DFT results

r2SCAN-D4//ωB97X-D3(BJ) (ωB97X-V for some structures) predicts that a ligand-transfer intermediate in the gas-phase reaction MoCl4 + Al(CH3)3 → Mo(CH3)Cl3 + Al(CH3)2Cl (spin triplet, original bonds retained alongside the new ones) (remark: not checked against measurements) has an enthalpy at 298 K relative to the separated reactants of -82.6 kJ/mol.

PW6B95-D3(BJ)//ωB97X-D3(BJ) gives the product-side complex on the gas-phase silylation pathway from Nb(CH3O)5 + Si2H6 to Nb(CH3O)4(SiH3) + SiH3OCH3 (multiplicity = 1) (remark: not checked against measurements) an enthalpy at 298 K relative to the separated reactants of -19.8 kJ/mol.

PW6B95-D3(BJ)//ωB97X-D3(BJ) predicts that the product complex of the gas-phase ligand exchange PtF6 + BH3 → PtHF5 + BH2F (triplet) (remark: not checked against measurements; strong spin-orbit coupling is left out) has an enthalpy at 298 K relative to the separated reactants of -296.1 kJ/mol.

PW6B95-D3(BJ)//ωB97X-D3(BJ) predicts that the reactant complex of the gas-phase abstraction Cu(iPr-amd) + Cl → Cu(CH3CH(CH3)NC(CH3)NC(CH3)CH3) + HCl (doublet; iPr-amd: N,N'-diisopropylacetamidinate) (remark: not checked against measurements) has an enthalpy at 298 K relative to the separated reactants of -332.5 kJ/mol.

PBE0-D3(BJ)//ωB97X-D3(BJ) gives the pre-reaction complex of the gas-phase protolysis NbCl5 + (CH3)3CNH2 → Nb((CH3)3CNH)Cl4 + HCl (multiplicity = 1) (remark: not checked against measurements) an enthalpy at 298 K relative to the separated reactants of -114.2 kJ/mol.

ωB97M-V//ωB97X-D3(BJ) predicts that the product complex of the gas-phase reaction C6H5NH2 + Si(OCH3)(OSiH3)3 → Si(OH)(OSiH3)3 + C6H5NHCH3 (singlet; second reactant: a molecular model of a methoxy group; surface modeled: silica) (remark: not checked against measurements) has an enthalpy at 298 K relative to the separated reactants of -70.3 kJ/mol.

r2SCAN-D4//ωB97X-D3(BJ) gives an intermediate of the gas-phase reaction SiCl3(CH2CH2CH3) + Si(NH2)4 → SiCl2(NH2)(CH2CH2CH3) + SiCl(NH2)3 (singlet, whose only reacting bonds are the old Si-N and the new Si-N, off the path; second reactant: a molecular model of an amino group; surface modeled: silicon nitride) (remark: not checked against measurements) an enthalpy at 298 K relative to the separated reactants of -5.7 kJ/mol.

PBE0-D3(BJ)//ωB97X-D3(BJ) gives an intermediate of the gas-phase reaction Al(CH3CH(CH3)O)(CH3)2 + HOSiH2OSiH2OH → Al(OSiH2OSiH2OH)(CH3CH(CH3)O)(CH3) + CH4 (singlet, whose only reacting bonds are the old H-O and the new Al-O and the new H-C; path: direct proton transfer from the second OH; second reactant: a molecular model of a pair of neighbouring silanols; surface modeled: silica) (remark: not checked against measurements) an enthalpy at 298 K relative to the separated reactants of -231.7 kJ/mol.

r2SCAN-D4//ωB97X-D3(BJ) predicts that the product complex of the gas-phase protolysis CoCp2 + HCl → CoCpCl + CpH (spin multiplicity 2) (remark: not checked against measurements) has an enthalpy at 298 K relative to the separated reactants of -38.5 kJ/mol.

PW6B95-D3(BJ)//ωB97X-D3(BJ) predicts that the HCl···Si(NH2)4 reactant complex on the gas-phase pathway to NH3 + SiCl(NH2)3 (singlet; second reactant: a molecular model of an amino group; surface modeled: silicon nitride) (remark: not checked against measurements) has an enthalpy at 298 K relative to the separated reactants of -36.0 kJ/mol.

PW6B95-D3(BJ)//ωB97X-D3(BJ) gives the product complex of the gas-phase reaction Hf(CH3)2Cp2 + Si(OH)2(OSiH3)2 → Hf(OSi(OH)(OSiH3)2)(CH3)2Cp + CpH (singlet; second reactant: a molecular model of a geminal silanol; surface modeled: silica) (remark: not checked against measurements) an enthalpy at 298 K relative to the separated reactants of -39.4 kJ/mol.

ωB97M-V//ωB97X-D3(BJ) gives the product complex of the gas-phase abstraction NiCl2 + H → NiCl + HCl (doublet) (remark: not checked against measurements) an enthalpy at 298 K relative to the separated reactants of -164.6 kJ/mol.

PW6B95-D3(BJ)//ωB97X-D3(BJ) predicts that the product complex of the gas-phase ligand exchange IrCp(CO)2 + Al(CH3)3 → Ir(CH3)(CO)2 + Al(CH3)2Cp (multiplicity = 1) (remark: not checked against measurements) has an enthalpy at 298 K relative to the separated reactants of -3.4 kJ/mol.

ωB97M-V//ωB97X-D3(BJ) predicts that the product complex of the gas-phase reaction Hf(CH3O)(MeCp)2(CH3) + Si(NH2)4 → Hf(NHSi(NH2)3)(CH3O)(MeCp)(CH3) + MeCpH (singlet; second reactant: a molecular model of an amino group; surface modeled: silicon nitride; MeCpH: 1-methylcyclopentadiene) (remark: not checked against measurements) has an enthalpy at 298 K relative to the separated reactants of 6.6 kJ/mol.

ωB97M-V//ωB97X-D3(BJ) gives the reactant complex of the gas-phase reaction HfI4 + Si(OH)2(OSiH3)2 → Hf(OSi(OH)(OSiH3)2)I3 + HI (singlet; second reactant: a molecular model of a geminal silanol; surface modeled: silica) (remark: not checked against measurements) an enthalpy at 298 K relative to the separated reactants of -94.5 kJ/mol.

r2SCAN-D4//ωB97X-D3(BJ) predicts that the reactant complex of the gas-phase reaction HN(CH3)2 + cyclo[OSiH2OSiH2] → CH3N(CH3)SiH2OSiH2OH (singlet; second reactant: a molecular model of a siloxane ring of two Si; surface modeled: silica) (remark: not checked against measurements) has an enthalpy at 298 K relative to the separated reactants of -68.1 kJ/mol.

PW6B95-D3(BJ)//ωB97X-D3(BJ) gives a ligand-transfer intermediate in the gas-phase reaction NbBr5 + Al(C2H5)3 → Nb(C2H5)Br4 + Al(C2H5)2Br (singlet spin state, old bonds retained alongside the new) (remark: not checked against measurements) an enthalpy at 298 K relative to the separated reactants of -90.4 kJ/mol.

PW6B95-D3(BJ)//ωB97X-D3(BJ) predicts that an intermediate of the gas-phase ligand exchange Cu(iPr-amd) + SiH3N(CH3)2 → Cu(N(CH3)2) + SiH3N(C(CH3)(NCH(CH3)2))(CH(CH3)2) (singlet, with both the old and the new bonds; iPr-amd: N,N'-diisopropylacetamidinate) (remark: not checked against measurements) has an enthalpy at 298 K relative to the separated reactants of -101.2 kJ/mol.

ωB97M-V//ωB97X-D3(BJ) predicts that the reactant-side complex (gas-phase oxidative addition, Rh(CH2CHCH2)(CO) + H2O → RhH(CH2CHCH2)(OH)(CO)) (multiplicity = 1) (remark: not checked against measurements) has an enthalpy at 298 K relative to the separated reactants of -65.8 kJ/mol.

PW6B95-D3(BJ)//ωB97X-D3(BJ) gives the reactant complex of the gas-phase oxygen transfer CuCl + N2O → CuOCl + N2 (singlet) (remark: not checked against measurements) an enthalpy at 298 K relative to the separated reactants of -91.0 kJ/mol.

r2SCAN-D4//ωB97X-D3(BJ) gives the reactant complex of the gas-phase reaction Si(CH3)3(N(CH3)2) + Si(OOH)(OSiH3)3 → Si(CH3)3(OOSi(OSiH3)3) + HN(CH3)2 (singlet; second reactant: a molecular model of a hydroperoxide; surface modeled: silica) (remark: not checked against measurements) an enthalpy at 298 K relative to the separated reactants of -57.9 kJ/mol.

r2SCAN-D4//ωB97X-D3(BJ) gives the RhH(PF3)2···AlH2Cl product complex formed by gas-phase ligand exchange between RhCl(PF3)2 and AlH3 (multiplicity = 1) (remark: not checked against measurements) an enthalpy at 298 K relative to the separated reactants of -281.0 kJ/mol.

ωB97M-V//ωB97X-D3(BJ) predicts that the product complex of the gas-phase protolysis MoCp(CO)2(NO) + HCl → MoCl(CO)2(NO) + CpH (multiplicity = 1) (remark: not checked against measurements) has an enthalpy at 298 K relative to the separated reactants of 20.4 kJ/mol.

PW6B95-D3(BJ)//ωB97X-D3(BJ) predicts that the product complex of the gas-phase silylation HfCl4 + SiHCl3 → Hf(SiCl3)Cl3 + HCl (singlet) (remark: not checked against measurements) has an enthalpy at 298 K relative to the separated reactants of 153.0 kJ/mol.

r2SCAN-D4//ωB97X-D3(BJ) predicts that the product complex of the gas-phase silylation Ru(EtCp)2 + SiH4 → Ru(EtCp)(SiH3) + EtCpH (singlet; EtCpH: 1-ethylcyclopentadiene) (remark: not checked against measurements) has an enthalpy at 298 K relative to the separated reactants of 33.8 kJ/mol.

PBE0-D3(BJ)//ωB97X-D3(BJ) gives the reactant complex of the gas-phase abstraction Cu(iPr-amd) + OH → Cu(CH3CH(CH3)NC(CH3)NC(CH3)CH3) + H2O (doublet; iPr-amd: N,N'-diisopropylacetamidinate) (remark: not checked against measurements) an enthalpy at 298 K relative to the separated reactants of -292.1 kJ/mol.

PW6B95-D3(BJ)//ωB97X-D3(BJ) gives the product complex of the gas-phase protolysis Ru(EtCp)(dmpd) + N2H4 → Ru(NH2NH)(EtCp) + Hdmpd (singlet; Hdmpd: 2,4-dimethyl-1,3-pentadiene, dmpd: 2,4-dimethylpentadienyl) (remark: not checked against measurements) an enthalpy at 298 K relative to the separated reactants of 47.3 kJ/mol.

ωB97M-V//ωB97X-D3(BJ) predicts that the prereaction complex for the ligand exchange Rh(CH2CHCH2)(CO)2(g) + Al(CH3)3(g) → Rh(CH3)(CO)2(g) + Al(CH2CHCH2)(CH3)2(g) (multiplicity = 1) (remark: not checked against measurements) has an enthalpy at 298 K relative to the separated reactants of -58.0 kJ/mol.

ωB97M-V//ωB97X-D3(BJ) gives the product complex of the gas-phase reaction Si(CH3)3(NHSi(CH3)3) + Si(OH)3(Si(OH)3) → Si(CH3)3(Si(OH)3) + Si(CH3)3(NHSi(OH)3) (singlet; second reactant: a molecular model of an oxygen vacancy, which is an Si-Si bond; surface modeled: silica) (remark: not checked against measurements) an enthalpy at 298 K relative to the separated reactants of -71.1 kJ/mol.

ωB97M-V//ωB97X-D3(BJ) predicts that the reactant adduct in the vapor-phase protolysis step Al(CH3)3 + HCOOH → Al(HCOO)(CH3)2 + CH4 (multiplicity = 1) (remark: not checked against measurements) has an enthalpy at 298 K relative to the separated reactants of -80.3 kJ/mol.

PBE0-D3(BJ)//ωB97X-D3(BJ) gives the reactant complex of the gas-phase ligand exchange Pt(MeCp)(CH3)3 + AlCl3 → Pt(MeCp)(CH3)2Cl + Al(CH3)Cl2 (multiplicity = 1) (remark: not checked against measurements) an enthalpy at 298 K relative to the separated reactants of -57.3 kJ/mol.

r2SCAN-D4//ωB97X-D3(BJ) predicts that the reactant complex of the gas-phase ligand exchange Ti(N(CH3)2)4 + AlH3 → TiH(N(CH3)2)3 + AlH2(N(CH3)2) (multiplicity = 1) (remark: not checked against measurements) has an enthalpy at 298 K relative to the separated reactants of -134.4 kJ/mol.